First-principles data

Calculations on orthorhombic Ni2B in Pnma, No. 62 with DFT (r2SCAN) yield a mean Bader charge (Ni) of 0.11 e and a mean Bader charge (B) of -0.22 e.
Calculations on orthorhombic Sr2BiAlS5 in Cmc21, No. 36 with DFT (r2SCAN) yield a mean Bader charge (Sr) of 1.56 e, a mean Bader charge (Bi) of 1.35 e, a mean Bader charge (Al) of 2.33 e and a mean Bader charge (S) of -1.36 e.
Calculations on Pu4PI5 in C2/m with r2SCAN+U yield a mean Bader charge (Pu) of 1.37 e, a mean Bader charge (P) of -1.88 e and a mean Bader charge (I) of -0.72 e.
Calculations on LaPd4Ga2 in P42/mnm with DFT (r2SCAN) yield a mean Bader charge (La) of 1.58 e, a mean Bader charge (Pd) of -0.53 e and a mean Bader charge (Ga) of 0.27 e.
With r2SCAN+rVV10, we obtain for monoclinic Rb3Y2PuTe6 in C2/m, No. 12 a mean Bader charge (Rb) of 0.78 e, a mean Bader charge (Y) of 1.89 e, a mean Bader charge (Pu) of 1.63 e and a mean Bader charge (Te) of -1.29 e.
With DFT (r2SCAN), we obtain for orthorhombic Sr2Pt5Si4 in Fmmm, No. 69 a mean Bader charge (Sr) of 1.45 e, a mean Bader charge (Pt) of -1.23 e and a mean Bader charge (Si) of 0.82 e.
With DFT (r2SCAN), we obtain for Mg3Ag6Ga in P21/m a mean Bader charge (Mg) of 1.56 e, a mean Bader charge (Ag) of -0.79 e and a mean Bader charge (Ga) of 0.06 e.
With r2SCAN+rVV10, we obtain for Yb2PI in R-3m a mean Bader charge (Yb) of 1.43 e, a mean Bader charge (P) of -1.98 e and a mean Bader charge (I) of -0.87 e.
Calculations on triclinic C14H20CuN10O8 in P-1, No. 2 with r2SCAN+rVV10 yield a mean Bader charge (Cu) of 1.21 e, a mean Bader charge (C) of 0.36 e, a mean Bader charge (O) of -0.76 e, a mean Bader charge (N) of -0.49 e and a mean Bader charge (H) of 0.24 e.
With r2SCAN+rVV10, we obtain for orthorhombic LaY2Se4 in Cmcm, No. 63 a mean Bader charge (La) of 1.77 e, a mean Bader charge (Y) of 1.87 e and a mean Bader charge (Se) of -1.38 e.
Calculations on monoclinic Rb3Ac2PuS6 in C2/m, No. 12 with r2SCAN+rVV10 yield a mean Bader charge (Rb) of 0.80 e, a mean Bader charge (Ac) of 2.06 e, a mean Bader charge (Pu) of 1.85 e and a mean Bader charge (S) of -1.39 e.
Calculations on Sc3CoRu2Sn3 in P-62m with DFT (r2SCAN) yield a mean Bader charge (Sc) of 1.53 e, a mean Bader charge (Co) of -0.77 e, a mean Bader charge (Ru) of -1.49 e and a mean Bader charge (Sn) of -0.28 e.
Calculations on orthorhombic Cs2TlAlAs2 in Ibam, No. 72 with r2SCAN+rVV10 yield a mean Bader charge (Cs) of 0.70 e, a mean Bader charge (Tl) of 0.23 e, a mean Bader charge (Al) of 1.90 e and a mean Bader charge (As) of -1.77 e.
With r2SCAN+rVV10, we obtain for C2H8CdN4O8Re2S2 in P-1 a mean Bader charge (S) of -0.24 e.
With DFT (r2SCAN), we obtain for orthorhombic Hf2Fe2Al in Cmmm, No. 65 a mean Bader charge (Hf) of 1.24 e, a mean Bader charge (Fe) of -1.14 e and a mean Bader charge (Al) of -0.20 e.
With r2SCAN+rVV10, we obtain for monoclinic La6CuSe5 in C2/m, No. 12 a mean Bader charge (La) of 1.52 e, a mean Bader charge (Cu) of -1.68 e and a mean Bader charge (Se) of -1.48 e.
With DFT (r2SCAN), we obtain for hexagonal Y2PtSi3 in P6/mmm, No. 191 a mean Bader charge (Y) of 1.75 e, a mean Bader charge (Pt) of -2.22 e and a mean Bader charge (Si) of -0.43 e.
With DFT (r2SCAN), we obtain for monoclinic Ca3Au4Si2 in C2/m, No. 12 a mean Bader charge (Ca) of 1.47 e, a mean Bader charge (Au) of -1.17 e and a mean Bader charge (Si) of 0.14 e.
Calculations on orthorhombic Zr6Co2Rh in Immm, No. 71 with DFT (r2SCAN) yield a mean Bader charge (Zr) of 1.02 e, a mean Bader charge (Co) of -1.88 e and a mean Bader charge (Rh) of -2.37 e.
With DFT (r2SCAN), we obtain for Zr5Zn4In in P4/mmm a mean Bader charge (Zr) of 1.04 e, a mean Bader charge (Zn) of -1.07 e and a mean Bader charge (In) of -0.92 e.
Calculations on tetragonal Fr2SeI4 in I4/mmm, No. 139 with r2SCAN+rVV10 yield a mean Bader charge (Fr) of 0.83 e, a mean Bader charge (Se) of 0.08 e and a mean Bader charge (I) of -0.44 e.
With DFT (r2SCAN), we obtain for orthorhombic Cr3Al in Immm, No. 71 a mean Bader charge (Cr) of -0.16 e and a mean Bader charge (Al) of 0.49 e.
With DFT (r2SCAN), we obtain for tetragonal SrLa2In9 in P4/mmm, No. 123 a mean Bader charge (Sr) of 1.24 e, a mean Bader charge (La) of 1.23 e and a mean Bader charge (In) of -0.41 e.
With r2SCAN+rVV10, we obtain for cubic RbHgTlTe in F-43m, No. 216 a mean Bader charge (Rb) of 0.75 e, a mean Bader charge (Hg) of -0.14 e, a mean Bader charge (Tl) of 0.38 e and a mean Bader charge (Te) of -0.99 e.
With r2SCAN+rVV10, we obtain for C28H32ClCuN8S4 in I-4 a mean Bader charge (N) of -1.32 e, a mean Bader charge (H) of 0.22 e, a mean Bader charge (Cu) of 0.48 e, a mean Bader charge (C) of 0.16 e, a mean Bader charge (S) of -0.15 e and a mean Bader charge (Cl) of -0.75 e.
Calculations on monoclinic Cu2AsF6 in C2/c, No. 15 with r2SCAN+U+rVV10 yield a mean Bader charge (Cu) of 1.14 e, a mean Bader charge (As) of 2.06 e and a mean Bader charge (F) of -0.72 e.
With DFT (r2SCAN), we obtain for orthorhombic Sr4Au3In in Pmm2, No. 25 a mean Bader charge (Sr) of 1.33 e, a mean Bader charge (Au) of -1.42 e and a mean Bader charge (In) of -1.04 e.
Calculations on hexagonal Y5Ge3C in P63/mcm, No. 193 with DFT (r2SCAN) yield a mean Bader charge (Y) of 1.65 e, a mean Bader charge (Ge) of -2.04 e and a mean Bader charge (C) of -2.15 e.
Calculations on monoclinic TlEuOs2O8 in C2/c, No. 15 with DFT (r2SCAN) yield a mean Bader charge (Tl) of 0.88 e, a mean Bader charge (Eu) of 2.01 e, a mean Bader charge (Os) of 2.58 e and a mean Bader charge (O) of -1.01 e.
Calculations on monoclinic Ti4Nb4Mo3 in C2/m, No. 12 with DFT (r2SCAN) yield a mean Bader charge (Ti) of 0.90 e, a mean Bader charge (Nb) of -0.17 e and a mean Bader charge (Mo) of -0.98 e.
Calculations on monoclinic Sr8PdZn2 in C2/m, No. 12 with r2SCAN+rVV10 yield a mean Bader charge (Sr) of 0.74 e, a mean Bader charge (Pd) of -2.30 e and a mean Bader charge (Zn) of -1.80 e.
Calculations on orthorhombic TaPt5 in Cmmm, No. 65 with DFT (r2SCAN) yield a mean Bader charge (Ta) of 1.90 e and a mean Bader charge (Pt) of -0.38 e.